DFT results

| crystal | symmetry | case | method | result |
|---|---|---|---|---|
| V2N | I41/amd | (110) surface, 5.6 Å film | DFT (PBE) | DOS near EF (about ±0.2 eV) 1.050 states/eV per atom |
| orthorhombic iron cobalt boride (FeCoB2) | Pmn2_1 | (100) face, 4.5 Å thick film | DFT (PBE) | DOS near EF (about ±0.2 eV) 0.644 states/eV per atom; electron spin polarization in an energy window around EF -32.54 %; maximum spin magnetic moment on a single atom 1.804 μB |
| FeB-type NiY | - | (010) face, 6.1 Å thick film | revPBE | DOS near EF (about ±0.2 eV) 0.673 states/eV per atom |
| WMoN2 | Imm2 | (100) surface, 8.6 Å film | DFT (r2SCAN) | DOS near EF (about ±0.2 eV) 0.508 states/eV per atom |